rev-vdW-DF2 predicts that CH3F on the Al-terminated (10-11) surface of Ni2Al3 (remark: this method missed its lab check on binding energies) has an adsorption free energy in the harmonic approximation at 200 °C and 10 Pa of 0.68 eV, an adsorption free energy in the harmonic approximation at 300 °C and 10 Pa of 0.88 eV and an adsorption free energy in the harmonic approximation at 400 °C and 10 Pa of 1.08 eV.

r2SCAN+rVV10//rev-vdW-DF2 predicts that Ni(Me-amd)2 adsorbed on Ni/Si-terminated NiSi(010) (axes b < a < c) (Me-amd: N,N'-dimethylacetamidinate) (remark: the same calculation in rev-vdW-DF2 missed its lab check on binding energies; the surface itself rearranges; some starts fell apart, so it may be short-lived) has an adsorption free energy in the harmonic approximation at 200 °C and 10 Pa of -3.72 eV, an adsorption free energy in the harmonic approximation at 300 °C and 10 Pa of -3.36 eV and an adsorption free energy in the harmonic approximation at 400 °C and 10 Pa of -3.00 eV.

rev-vdW-DF2 gives PH3 on the Al-terminated (100) surface of NiAl (remark: this method missed its lab check on binding energies) an adsorption free energy in the harmonic approximation at 200 °C and 10 Pa of 0.24 eV, an adsorption free energy in the harmonic approximation at 300 °C and 10 Pa of 0.45 eV and an adsorption free energy in the harmonic approximation at 400 °C and 10 Pa of 0.67 eV.

RPBE//rev-vdW-DF2 predicts that Ir(hfac)(CO)2/Ir(100) (hfac: hexafluoroacetylacetonate) (remark: the same calculation in rev-vdW-DF2 missed its lab check on binding energies) has an adsorption free energy in the harmonic approximation at 200 °C and 10 Pa of 0.46 eV, an adsorption free energy in the harmonic approximation at 300 °C and 10 Pa of 0.77 eV and an adsorption free energy in the harmonic approximation at 400 °C and 10 Pa of 1.07 eV.

rev-vdW-DF2 gives Co(0001) with adsorbed (CH3)2NNH2 (remark: this method missed its lab check on binding energies) an adsorption free energy in the harmonic approximation at 200 °C and 10 Pa of 0.05 eV, an adsorption free energy in the harmonic approximation at 300 °C and 10 Pa of 0.32 eV and an adsorption free energy in the harmonic approximation at 400 °C and 10 Pa of 0.58 eV.

r2SCAN+rVV10//rev-vdW-DF2 predicts that Rh(100) with adsorbed BH3 (remark: the same calculation in rev-vdW-DF2 missed its lab check on binding energies) has an adsorption free energy in the harmonic approximation at 200 °C and 10 Pa of -2.23 eV, an adsorption free energy in the harmonic approximation at 300 °C and 10 Pa of -1.99 eV and an adsorption free energy in the harmonic approximation at 400 °C and 10 Pa of -1.76 eV.

optB88-vdW//rev-vdW-DF2 predicts that CH3CHCH2 adsorbed on Al/Ru-terminated RuAl(110) (remark: the same calculation in rev-vdW-DF2 missed its lab check on binding energies) has an adsorption free energy in the harmonic approximation at 200 °C and 10 Pa of 0.01 eV, an adsorption free energy in the harmonic approximation at 300 °C and 10 Pa of 0.28 eV and an adsorption free energy in the harmonic approximation at 400 °C and 10 Pa of 0.54 eV.

r2SCAN+rVV10//rev-vdW-DF2 gives 1,3-cyclohexadiene on the Pt(111) surface (chd: 1,3-cyclohexadiene) (remark: the same calculation in rev-vdW-DF2 missed its lab check on binding energies) an adsorption free energy in the harmonic approximation at 200 °C and 10 Pa of -1.49 eV, an adsorption free energy in the harmonic approximation at 300 °C and 10 Pa of -1.19 eV and an adsorption free energy in the harmonic approximation at 400 °C and 10 Pa of -0.90 eV.

optB88-vdW//rev-vdW-DF2 predicts that SiCl3I adsorbed on Si-terminated Mo5Si3(110) (remark: the same calculation in rev-vdW-DF2 missed its lab check on binding energies) has an adsorption free energy in the harmonic approximation at 200 °C and 10 Pa of 0.57 eV, an adsorption free energy in the harmonic approximation at 300 °C and 10 Pa of 0.82 eV and an adsorption free energy in the harmonic approximation at 400 °C and 10 Pa of 1.07 eV.

rev-vdW-DF2 gives HI on Si/Ti-terminated Ti5Si3(0001) (remark: this method missed its lab check on binding energies; the program warned about an electronic state; some starts fell apart, so it may be short-lived) an adsorption free energy in the harmonic approximation at 200 °C and 10 Pa of 0.22 eV, an adsorption free energy in the harmonic approximation at 300 °C and 10 Pa of 0.44 eV and an adsorption free energy in the harmonic approximation at 400 °C and 10 Pa of 0.66 eV.

optB88-vdW//rev-vdW-DF2 gives SiH3Br on (110)-oriented tetragonal MoSi2 with a mixed Mo/Si terminating layer (remark: the same calculation in rev-vdW-DF2 missed its lab check on binding energies) an adsorption free energy in the harmonic approximation at 200 °C and 10 Pa of -0.48 eV, an adsorption free energy in the harmonic approximation at 300 °C and 10 Pa of -0.23 eV and an adsorption free energy in the harmonic approximation at 400 °C and 10 Pa of 0.01 eV.

r2SCAN+rVV10//rev-vdW-DF2 predicts that Al(acac)(CH3)2 adsorbed on Al/Cu-terminated θ-CuAl2(101) (acac: acetylacetonate) (remark: the same calculation in rev-vdW-DF2 missed its lab check on binding energies) has an adsorption free energy in the harmonic approximation at 200 °C and 10 Pa of 0.24 eV, an adsorption free energy in the harmonic approximation at 300 °C and 10 Pa of 0.56 eV and an adsorption free energy in the harmonic approximation at 400 °C and 10 Pa of 0.88 eV.